Al2Ta (space group Fddd)
functional: hybrid DFT (HSE06)
calculated E_gap: 0.00 eV

AlLuPd (space group Pnma), uniaxial strain ε = +1.5% along [001]
functional: DFT (r2SCAN)
longest Pd–neighbour distance in the first coordination sphere: 2.987 Å
mean ε_trans: -0.561 %

Co4Ge3Ti (space group I4/mmm)
functional: BEEF-vdW
electronic density of states near the Fermi level (within about 0.2 eV): 0.670 states/eV per atom
electron spin polarization in an energy window around E_F: -28.56 %
largest single-site spin moment (m_max): 0.921 Bohr magnetons

Nb3Ta2W3 (space group Immm)
functional: PET-MAD-S 1.6 (machine-learned potential)
V/N: 17.3 A^3/atom

Co4P4Se3S (space group R3), +2% biaxial strain in the (11-20) plane
functional: DFT (PBEsol)
calculated E_gap: 0.69 eV

SbP (space group C2/m)
functional: hybrid DFT (HSE06)
electronic density of states near the Fermi level (within about 0.2 eV): 0.172 states/eV per atom
mean magnitude of the group velocity on the Fermi surface: 13.93 10⁵ m/s

Nb2Re2S5Te3 (space group P3m1), -1% biaxial strain in the (0001) plane
functional: r²SCAN+rVV10
calculated E_gap: 0.00 eV

CoPt2Sc3 (space group P4/mmm)
functional: PBEsol+DMFT
highest long-lived on-site d-electron moment in the paramagnetic (PM) phase: 0.469 Bohr magnetons
maximum instantaneous local moment of a d shell: 1.506 Bohr magnetons
quasiparticle mass enhancement factor m*/m_b: 1.462

C4H11NO2 (space group P2_1/c), under 4.5 GPa pressure
functional: r²SCAN-L
hole effective mass (harmonic mean over directions): 1.614 m0

C3Hf3NTi (space group Amm2)
functional: AM05
electronic density of states near the Fermi level (within about 0.2 eV): 0.197 states/eV per atom

MoO5P (space group C2/c), under 2 GPa pressure
functional: N12
largest single-site spin moment (m_max): 0.841 Bohr magnetons

BaF6RbRh (space group F-43m)
functional: DFT (PBEsol)
conduction-band effective mass: 1.94 m0